First-principles data

## NiZnTe (R3m, #160)
r2SCAN+rVV10 results
unscreened Drude plasma energy: 3.83 eV
lowest bare plasma energy over all polarisations: 1.72 eV
lowest bulk plasmon energy: 1.33 eV
transparency bandwidth above the plasmon resonance: 0.00 eV
absorptance averaged over the solar spectrum in the opaque limit: 52 %
luminous transmittance T_lum for a 10 nm thin film: 40 %

## Ag4Ca (I4/m, #87)
r2SCAN results
per-atom electron population of the occupied Ag(4d) states: 9.9
centre of gravity of the occupied Ag 4d states with respect to the Fermi energy: -4.88 eV

## Ir3Sm2Ge5 (Ibam, #72)
r2SCAN results
product of resistivity and electron mean free path along the least favourable axis: 34.2 ×10⁻¹⁶ Ω m²

## ZrRh5P (P4/mmm)
r2SCAN results
imaginary part of the interband dielectric function at 0.5 eV: 68
imaginary part of the interband dielectric function at 0.75 eV: 54
imaginary part of the interband dielectric function at 1 eV: 33
imaginary part of the interband dielectric function at 1.25 eV: 26
imaginary part of the interband dielectric function at 1.5 eV: 23
imaginary part of the interband dielectric function at 2 eV: 21

## AlPtPd2 (I4/mcm, #140)
r2SCAN results
mean Bader charge on palladium atoms: -0.52 e
mean Bader charge on platinum atoms: -1.03 e
mean Bader charge on aluminum atoms: 2.07 e

## Pt2LaBaSb2 (P-3m1, #164)
r2SCAN+rVV10 results
volume per atom: 27.4 Å^3/atom

## CoLa3Si3 (C2/m, #12)
r2SCAN results
Co–Si nearest-neighbor distance: 2.33 Å
nearest-neighbour spacing d(Si–Si): 2.48 Å
La–Si nearest-neighbor distance: 2.99 Å

## SnZnTi (Cmmm, #65)
r2SCAN results
electric field gradient (EFG) V_zz at titanium nuclei: 1.71 ×10²¹ V/m²
titanium electric field gradient (EFG) asymmetry parameter: 0.95
unsigned quadrupole coupling constant (QCC) of Ti: 10.2 MHz
highest-frequency Ti NQR line: 1.97 MHz
electric field gradient (EFG) V_zz at tin nuclei: 18.4 ×10²¹ V/m²
tin electric field gradient (EFG) asymmetry parameter: 0.42